Simulation summary

compound; space group; case; theory; result
(110) monoclinic In2PdLa2 surface; C2/m; 11.2 Å thick film; optPBE-vdW; density of electronic states g(E) within roughly 0.2 eV on either side of the Fermi level 0.913 states/eV per atom
In3RhCa3Ge2; -; (10-10)-oriented film, around 13 Å in thickness, indices relative to the ordered structure's axes; r2SCAN meta-GGA; density of electronic states g(E) within roughly 0.2 eV on either side of the Fermi level 0.622 states/eV per atom
(001) orthorhombic Al2Mo surface; Cmcm; 9.2 Å thick film; r2SCAN meta-GGA; density of electronic states g(E) within roughly 0.2 eV on either side of the Fermi level 0.643 states/eV per atom
(101) tetragonal ordered Ba2.5Ca0.5Mg2 surface; P4/mmm; 16.7 Å thick film; DFT-LDA; density of electronic states g(E) within roughly 0.2 eV on either side of the Fermi level 1.002 states/eV per atom
(100) orthorhombic PtRhW surface; Imm2; 5.5 Å thick film; HSE06 hybrid DFT; density of electronic states g(E) within roughly 0.2 eV on either side of the Fermi level 0.345 states/eV per atom
(001) tetragonal CoTi2 surface; I4/mmm; 9.5 Å thick film; BEEF-vdW; "density of electronic states g(E) within roughly 0.2 eV on either side of the Fermi level 1.311 states/eV per atom; near-EF spin polarization 8.42 %; highest spin magnetic moment among all atomic sites 0.414 μ_B"
(100) monoclinic Ga2In2Mg7 surface; C2/m; 6.8 Å thick film; GGA-PBEsol; density of electronic states g(E) within roughly 0.2 eV on either side of the Fermi level 0.473 states/eV per atom
(100) tetragonal CuNiNb6 surface; I4/mmm; 9.3 Å thick film; r2SCAN+rVV10; density of electronic states g(E) within roughly 0.2 eV on either side of the Fermi level 0.974 states/eV per atom